{"compound": "Ga2Al2SbAs3", "space_group": "No. 115", "system": "silicon incorporated on the antimony sublattice, 1-in-4 replacement", "method": "DFT (PBEsol)", "a-axis lattice constant [Å]": 4.064, "length of lattice vector c [Å]": 11.66, "⟨d⟩ from the doped site to its 4 NNs [Å]": 2.451, "ΔV_atom/V_atom [%]": -1.559}
{"compound": "(11-20) CrMnTe2 surface", "space_group": "No. 164", "system": "6.3 Å thick film", "method": "DFT (PBE)", "mean nearest-neighbour distance [Å]": 2.714, "film thickness (nucleus to nucleus) [Å]": 4.290, "min. internuclear distance [Å]": 2.701}